Crystal  System  Functional  Remark  Result
In-Ga-Zn oxide (amorphous, 1:3:2 metal atomic ratio)  Ga atom (neighbours O at 1.81, 1.85, 1.87 and 1.88 Å; nearest metal Ga at 2.79 Å; 3.96 Å from the defect) at an O vacancy (charge +2; the missing O was bonded to 1 In and 2 Ga; nearest metals In at 2.2 Å, Ga at 2.4 Å, Ga at 2.8 Å, Ga at 2.9 Å and Zn at 3.0 Å)  DFT-r2SCAN  such values missed their lab check; a learned potential made the glass  C_Q(⁷¹Ga) -22.4 MHz; quadrupolar asymmetry parameter η_Q 0.27
amorphous In-Ga oxide (In:Ga = 1:1)  Ga atom (bonded to 5 O; 2.72 Å from the defect) at interstitial H (charge -1; as a hydroxyl; nearest metals Ga at 2.3 Å, Ga at 2.6 Å, In at 2.6 Å, Ga at 2.7 Å and In at 2.7 Å)  LAK on r²SCAN geometries  such values missed their lab check; a learned potential made the glass; metals trap two of the electrons, and in HSE06 such forms are almost never as stable as charge +1; includes a lasting rearrangement of the glass  C_Q(⁷¹Ga) 9.5 MHz